{"formula": "CdHg3SSeTe2", "sg": "Cm", "xc": "hybrid DFT (HSE06)", "electron effective mass m* [m₀]": 0.03}